DFT results

Crystal; Case; Method; Remark; Result
amorphous HfO2 with 6.7 OH per nm²; reaction OH* + nPrCOOH → C4H7O2* + H2O (nPrCOOH = butanoic acid), 1.19 nm² cell, gas at 10 Pa; transition-state theory on rev-vdW-DF2//r²SCAN+rVV10; "this method missed its lab check on sticking probabilities; an upper limit; no saddle was found; one patch of a glass that a learned potential made; other bonds change too; with estimated vibrations"; "lg(r_net / s⁻¹) per site, competing pathways excluded, T = 150 °C 4.4; lg(r_net / s⁻¹) per site, competing pathways excluded, T = 250 °C 4.4; lg(r_net / s⁻¹) per site, competing pathways excluded, T = 350 °C 4.3; lg(r_net / s⁻¹) per site, competing pathways excluded, T = 450 °C 4.2"
clean ruthenium (0001) surface; "reaction HfI4 → HfI3* + I* at a full inhibitor layer of 3-hexyne (bound by hexyne → C6H9* + ½ H2; 3.2 per nm²), less one molecule per cell,, 1.57 nm² supercell, gas pressure 10 Pa"; transition-state theory on r²SCAN+rVV10; "not checked against measurements; from a constrained structure, not a true saddle; other bonds change too; the inhibitors move aside, over an unknown barrier; the rate leaves out the wait in a deeper state, so may be far too fast; the top may be a constrained point on the way into the layer; with estimated vibrations"; "lg(r_net / s⁻¹) per site, competing pathways excluded, T = 150 °C 0.5; lg(r_net / s⁻¹) per site, competing pathways excluded, T = 250 °C 0.2; lg(r_net / s⁻¹) per site, competing pathways excluded, T = 350 °C 0.1"
SiOCH model surface of methylated a-SiO₂ (2.8 Si-CH₃/nm², 1.4 OH/nm²); reaction OH* + aniline → NHPh* + H2O, 1.45 nm² supercell, gas pressure 10 Pa; transition-state theory on ωB97M-V//r²SCAN+rVV10; "r2SCAN+rVV10 missed its lab check on sticking probabilities; one patch of a glass that a learned potential made; the slab may have a lower form; with estimated vibrations"; "lg(r_net / s⁻¹) per site, competing pathways excluded, T = 150 °C -11.2; lg(r_net / s⁻¹) per site, competing pathways excluded, T = 250 °C -9.4; lg(r_net / s⁻¹) per site, competing pathways excluded, T = 350 °C -8.1; lg(r_net / s⁻¹) per site, competing pathways excluded, T = 450 °C -7.2"
clean tungsten (110) surface; "reaction Ta(NMe2)5 → Ta(NMe2)4* + NMe2* (Ta(NMe2)5 = pentakis(dimethylamido)tantalum) at a full inhibitor layer of butanethiol (bound by BuSH → C4H9* + S* + ½ H2; 2.7 per nm²), 1.48 nm² supercell, gas pressure 10 Pa"; transition-state theory on optB88-vdW//r²SCAN+rVV10; "not checked against measurements; a product has no bond to the surface, and might desorb; an unconfirmed saddle; the inhibitors move aside, over an unknown barrier; the product can fall back, so it assumes a further step that takes 1 s; with estimated vibrations"; "lg(r_net / s⁻¹) per site, competing pathways excluded, T = 150 °C -15.1; lg(r_net / s⁻¹) per site, competing pathways excluded, T = 250 °C -15.7; lg(r_net / s⁻¹) per site, competing pathways excluded, T = 350 °C -16.1"
amorphous Si₃N₄ with surface densities of 4.3 NH₂ and 4.3 NH per nm²; "reaction [C4H10O3Si]H* + Ru(EtCp)2 → [C4H10O3Si]Ru(EtCp)* + EtCpH (Ru(EtCp)2 = bis(ethylcyclopentadienyl)ruthenium) at a full inhibitor layer of butyltrihydroxysilane (bound by Si(nBu)(OH)3 + NH2* → SiC4H11O3* + NH3; 3.4 per nm²), less one molecule per cell,, 1.16 nm² supercell, gas pressure 10 Pa"; transition-state theory on optB88-vdW//r²SCAN+rVV10; "not checked against measurements; its edge-sharing tetrahedra may be unusually reactive; one patch of a glass that a learned potential made; the product can fall back, so it assumes a further step that takes 1 s; the reference layer relaxed to a lower form; the slab has a lower form; with estimated vibrations"; "lg(r_net / s⁻¹) per site, competing pathways excluded, T = 150 °C -14.3; lg(r_net / s⁻¹) per site, competing pathways excluded, T = 250 °C -11.2; lg(r_net / s⁻¹) per site, competing pathways excluded, T = 350 °C -8.4"
a-Al₂O₃ slab with 7.2 surface OH per nm²; "reaction C6H13S* + H2 → HexSH + H* at a full inhibitor layer of hexanethiol (bound by HexSH + OH* → C6H13S* + H2O; 4.5 per nm²), 1.11 nm² supercell, gas pressure 10 Pa"; transition-state theory on HSE06-D3(BJ)//r²SCAN+rVV10; "r2SCAN+rVV10 missed its lab check on layers' densities and losses; an upper limit; one patch of a glass that a learned potential made; the slab has a lower form"; "lg(r_net / s⁻¹) per site, competing pathways excluded, T = 150 °C -17.8; lg(r_net / s⁻¹) per site, competing pathways excluded, T = 250 °C -13.8; lg(r_net / s⁻¹) per site, competing pathways excluded, T = 350 °C -11.2; lg(r_net / s⁻¹) per site, competing pathways excluded, T = 450 °C -9.2"
bare Cu(111); "reaction Hf(NMe2)4 → C8H23HfN4* + H* (by C-H scission; Hf(NMe2)4 = tetrakis(dimethylamido)hafnium) at a full inhibitor layer of 1-hexyne (bound by BuCCH → C6H9* + ½ H2; 6.1 per nm²), 1.48 nm² cell, gas at 10 Pa"; transition-state theory on rev-vdW-DF2//r²SCAN+rVV10; "not checked against measurements; a surface atom is drawn up, over an unknown barrier; from a constrained structure, not a true saddle; the final products' energy is unknown; with estimated vibrations"; "lg(r_net / s⁻¹) per site, competing pathways excluded, T = 150 °C -57.6; lg(r_net / s⁻¹) per site, competing pathways excluded, T = 250 °C -47.6; lg(r_net / s⁻¹) per site, competing pathways excluded, T = 350 °C -40.8"
bare Mo(110); "reaction [C4H9O3P]H* + MoO2Cl2 → [C4H9O3P]MoOCl2(OH)* at a full inhibitor layer of butylphosphonic acid (bound by BuPO3H2 → PC4H10O3* + ½ H2; 5.9 per nm²), 1.54 nm² cell, gas at 10 Pa"; transition-state theory on rev-vdW-DF2//r²SCAN+rVV10; "not checked against measurements; a higher saddle may lie on the way; the adsorbed precursor is ionized, so this holds only at about one per cell; with estimated vibrations"; "lg(r_net / s⁻¹) per site, competing pathways excluded, T = 250 °C -25.2; lg(r_net / s⁻¹) per site, competing pathways excluded, T = 400 °C -19.9; lg(r_net / s⁻¹) per site, competing pathways excluded, T = 550 °C -16.4"